Computed values

formula & system & method & ΔE$_{elec}$(triplet − singlet) [eV] \\
\hline
gaseous IrOCl4⁺ & singlet, rearranged, cation of: tetrachlorooxoiridium & PBE0-D3(BJ)//ωB97X-D3(BJ) & 0.33 \\